DFT results

With DFT-r2SCAN, we obtain for the V_As + 2F defect close to the interface of Al2O3 on In0.5Ga0.5As(001) with cation termination (In0.5Ga0.5As side, 2.0 Å from interface 1, i.e. the upper (001) face of In0.5Ga0.5As with cation termination meeting Al2O3) (remark: one site in one model; includes a wider rearrangement of the stack; not checked against measurements) a ΔE(passivation) with F2 molecules as the source or sink of atoms, for ε_F at midgap in In0.5Ga0.5As (negative values exothermic) of -7.91 eV and a passivation reaction energy (negative if exothermic) from 2 HF, releasing H2 (Fermi level at mid-gap of In0.5Ga0.5As) of -2.28 eV. Calculations on Si-site S impurity at the Frank partial bounding an extrinsic stacking fault in Si (elemental silicon) in Fd-3m (Burgers vector 1/3⟨111⟩, line along ⟨110⟩, fault plane (111), core structure: 5/7 ring, with every atom fourfold, one defect per 15.4 Å of line) with DFT-r2SCAN yield a shortest bond length of S at the dislocation core in the 0 charge state of 2.20 angstrom, a Löwdin charge on S at the dislocation core in charge state 0 of -0.21 e, a core-centre distance of the minimum-energy site, charge 0 of 0.6 angstrom and a Voronoi excess volume, before segregation, of its most favourable core site at charge 0 of -2.9 %. With TASK on r²SCAN geometries, we obtain for InGaZnO4:Nb (R3m) at a doping concentration of 7.7×10²⁰ cm⁻³ (6.25% of In replaced) (Ga, Zn in separate layers, ordered array of neutral dopants, undoped-host r2SCAN cell, site point group 3m, SOC off) (remark: not checked against measurements; another form is close in energy, and other methods may prefer it; dopant states pin the Fermi level, so the carrier count is an estimate) a shift of the lowest majority-spin component of the split CBM relative to the undoped CBM of -0.139 eV, a spectral weight of the lowest level arising from conduction-band-edge splitting in the majority-spin channel of 37 %, a ΔE on doping (2nd-lowest sublevel of the split CB edge, majority spin) of 0.087 eV and a w_2 of the split conduction band minimum (majority spin) of 62 %. With r²SCAN+rVV10//rev-vdW-DF2, we obtain for the reaction Ru(cymene)(chd)* → Ru(cymene)* + chd* on Ru(0001) precovered with 5.7 CO per nm² (1.59 nm² cell, chd: 1,3-cyclohexadiene, cymene: p-cymene) (remark: the same calculation in rev-vdW-DF2 missed its lab check on clean surfaces' barriers; the barrier may be too high, as the path starts above the reactants' lowest state; the path may rise further; only an estimate, as no saddle converged) a forward barrier E_a,fwd, referenced to the adsorbed reactant of 1.72 eV. With r²SCAN-D4/SMD//B3LYP-D4, we obtain for the aqueous cleavage of the Si-H bond of SiH-H on an edge of a ten-atom cage cut from silicon and capped with H, as on a (100) face (a cluster model of silicon) by HF with H3O⁺ (3 extra explicit H2O, [preassociated etchant] = 1 M, direct route, no adduct) (remark: this method missed its lab check; the change with temperature is unreliable) a log10 of the per-bond transition state theory rate in s⁻¹ at 80 °C with 1 M preformed etchant complex of -2.3. Calculations on Co_i in orthorhombic lead zirconium oxide with r²SCAN with HSE06 band edges (remark: a lower state may be missing) yield a ZPL position for hole capture by a center of charge +1 of 2.21 eV, a Franck–Condon relaxation energy on hole trapping by the +1 charge state of 1.26 eV and a PL FWHM (300 K, hole capture, initial charge +1) of 0.68 eV. Calculations on Ni on Hf's site in HfSiO4 in I41/amd (charge 0, spin 1, about C1 symmetry, nucleus: O with 1 Si at 1.61 Å, 1 Ni at 2.04 Å and 1 Hf at 2.21 Å, 2.04 Å from the atom with the most spin) with DFT-HSE06 yield an a_iso(¹⁷O) of -25.7 MHz, an anisotropic part b of the ¹⁷O hyperfine interaction (A∥ = a_iso + 2b) of -3.33 MHz, an electric quadrupole interaction constant eQV_zz/h of O-17 of 3.34 MHz, an asymmetry of the EFG tensor of 0.88, a net spin within the atom's Voronoi cell of 0.029 electrons and a s-orbital spin population in the atom's PAW sphere of 0.006 electrons. Calculations on an H atom (neighbours Ga at 1.65 Å (which has 4 O), In at 1.93 Å (5 O); nearest O at 2.41 and 2.42 Å) at interstitial H (charge -1; as H on metal; nearest metals Ga at 1.6 Å, In at 1.9 Å, Zn at 2.7 Å, Zn at 3.0 Å and Ga at 3.2 Å) in amorphous 2:1:3 indium-gallium-zinc oxide with HSE06 on r²SCAN geometries (remark: such values missed their lab check, which had only other elements; a learned potential made the glass; usually not the lowest form at this charge) yield an electric quadrupole coupling constant C_Q of the ²H nucleus of 0.076 MHz and an asymmetry η_Q of the quadrupole coupling tensor of 0.21. With DFT-r2SCAN, we obtain for an unsaturated bond on a Ge atom bonded to three other Ge atoms, close to the interface of SiO2 on Ge(001) (at a depth of 1.0 Å in the Ge from interface 2) (remark: one site in one model; shallow levels aren't counted) an equilibrium charge state for any Fermi level position in the Ge gap of -1 e. With DFT-r2SCAN, we obtain for a Ga atom (bonded to 4 O; 3.65 Å from the defect) at interstitial H (charge +1; as a hydroxyl; nearest metals Ga at 2.4 Å, Ga at 2.4 Å, Ga at 3.0 Å, Ga at 3.1 Å and In at 3.4 Å) in amorphous In-Ga oxide (In:Ga = 1:2) (remark: such values missed their lab check; a learned potential made the glass) a nuclear quadrupole coupling constant C_Q of ⁷¹Ga of -17.3 MHz and an asymmetry η_Q of the quadrupole coupling tensor of 0.57. Calculations on the Al(CH3)3Cl* → Al(CH3)3* + Cl* step on a η2-CuAl(001) slab with Al/Cu termination, Miller indices referred to axes b < c < a with rev-vdW-DF2 (remark: this method missed its lab check; the saddle has no imaginary mode on a rigid slab; an earlier saddle may be higher) yield a forward barrier E_a,fwd, referenced to the adsorbed reactant of 0.10 eV. With r²SCAN with half a core hole, we obtain for a hydroxyl's O at interstitial H (charge +1) in amorphous 3:1:1 indium-gallium-zinc oxide (remark: such values missed their lab check; a learned potential made the glass; some sites aren't minima in HSE06; some sites include a lasting rearrangement of the glass) an O K-edge onset shift relative to the same atom without the defect, averaged over 32 sites of 2.07 eV, a lowest value over 32 sites of the oxygen K-edge X-ray absorption onset shift, referenced to the same atom without the defect of 1.08 eV, a defect-induced shift of the O K-edge XAS onset for the same atom (highest of 32 sites) of 2.67 eV, an O K-edge onset shift std. dev. (1σ, 32 sites) of 0.34 eV, a mean shift of the O K-edge absorption onset for the 5 sites coordinated by 2 In and 1 Zn, relative to the same atom in the defect-free structure of 2.17 eV and an edge-onset shift of the O K-edge X-ray absorption, same atom with versus without the defect, mean over 13 sites bonded to 3 In of 2.10 eV.